DFT results

* Y4Rh2Cu (R-3m): r2SCAN plasma energy ħω_p 4.14 eV, root-mean-square Fermi velocity 4.72 ×10⁵ m/s, resistivity–mean free path product (ρλ) 14.1 ×10⁻¹⁶ Ω m², ωp,min 3.92 eV, maximum plasma frequency 4.25 eV, ρλ product along the best axis 13.6 ×10⁻¹⁶ Ω m²
* m = 8 monophosphate tungsten bronze W₄O₁₀(PO₄): r²SCAN+U plasma energy ħω_p 2.02 eV, root-mean-square Fermi velocity 5.87 ×10⁵ m/s, resistivity–mean free path product (ρλ) 84.6 ×10⁻¹⁶ Ω m², ωp,min 0.07 eV, maximum plasma frequency 2.57 eV, ρλ product along the best axis 49.1 ×10⁻¹⁶ Ω m²
* Ni₉SiSb₂ (P4/mmm): r2SCAN plasma energy ħω_p 3.22 eV, root-mean-square Fermi velocity 2.75 ×10⁵ m/s, resistivity–mean free path product (ρλ) 14.2 ×10⁻¹⁶ Ω m², ωp,min 2.77 eV, maximum plasma frequency 3.42 eV, ρλ product along the best axis 12.2 ×10⁻¹⁶ Ω m²
* BaGaSbF (P4/nmm): r²SCAN+rVV10 plasma energy ħω_p 4.40 eV, root-mean-square Fermi velocity 10.5 ×10⁵ m/s, resistivity–mean free path product (ρλ) 28.6 ×10⁻¹⁶ Ω m², ωp,min 1.16 eV, maximum plasma frequency 5.33 eV, ρλ product along the best axis 20.1 ×10⁻¹⁶ Ω m²
* La₆Mg₅Sb (Cmmm): r2SCAN plasma energy ħω_p 1.99 eV, root-mean-square Fermi velocity 2.48 ×10⁵ m/s, resistivity–mean free path product (ρλ) 32.9 ×10⁻¹⁶ Ω m², ωp,min 1.81 eV, maximum plasma frequency 2.18 eV, ρλ product along the best axis 27.3 ×10⁻¹⁶ Ω m²
* Ca₃RhN₃ (Cmcm): r2SCAN plasma energy ħω_p 1.25 eV, root-mean-square Fermi velocity 1.48 ×10⁵ m/s, resistivity–mean free path product (ρλ) 50.6 ×10⁻¹⁶ Ω m², ωp,min 0.40 eV, maximum plasma frequency 1.58 eV, ρλ product along the best axis 30.7 ×10⁻¹⁶ Ω m²
* Y2Ag3 (I4/mmm): r2SCAN plasma energy ħω_p 4.26 eV, root-mean-square Fermi velocity 4.90 ×10⁵ m/s, resistivity–mean free path product (ρλ) 14.3 ×10⁻¹⁶ Ω m², ωp,min 4.06 eV, maximum plasma frequency 4.36 eV, ρλ product along the best axis 13.9 ×10⁻¹⁶ Ω m²
* Co₂FeSe₄ (C2/m): r2SCAN plasma energy ħω_p 1.31 eV, root-mean-square Fermi velocity 2.13 ×10⁵ m/s, resistivity–mean free path product (ρλ) 66.3 ×10⁻¹⁶ Ω m², ωp,min 1.03 eV, maximum plasma frequency 1.66 eV, ρλ product along the best axis 45.3 ×10⁻¹⁶ Ω m²
* La₆GeAs₂Se₃ (C2/m): r²SCAN+rVV10 plasma energy ħω_p 3.53 eV, root-mean-square Fermi velocity 6.59 ×10⁵ m/s, resistivity–mean free path product (ρλ) 26.7 ×10⁻¹⁶ Ω m², ωp,min 3.45 eV, maximum plasma frequency 3.58 eV, ρλ product along the best axis 25.8 ×10⁻¹⁶ Ω m²
* Pd₇Bi₂Te₂ (C2/m): r2SCAN plasma energy ħω_p 3.56 eV, root-mean-square Fermi velocity 5.97 ×10⁵ m/s, resistivity–mean free path product (ρλ) 24.3 ×10⁻¹⁶ Ω m², ωp,min 3.19 eV, maximum plasma frequency 3.93 eV, ρλ product along the best axis 21.2 ×10⁻¹⁶ Ω m²
* CeRu₃B₂ (P6/mmm): r2SCAN plasma energy ħω_p 3.94 eV, root-mean-square Fermi velocity 3.65 ×10⁵ m/s, resistivity–mean free path product (ρλ) 12.5 ×10⁻¹⁶ Ω m², ωp,min 3.21 eV, maximum plasma frequency 5.09 eV, ρλ product along the best axis 8.04 ×10⁻¹⁶ Ω m²
* NiRuIr₃ (P2₁/m): r2SCAN plasma energy ħω_p 3.99 eV, root-mean-square Fermi velocity 2.60 ×10⁵ m/s, resistivity–mean free path product (ρλ) 9.06 ×10⁻¹⁶ Ω m², ωp,min 3.45 eV, maximum plasma frequency 4.72 eV, ρλ product along the best axis 6.38 ×10⁻¹⁶ Ω m²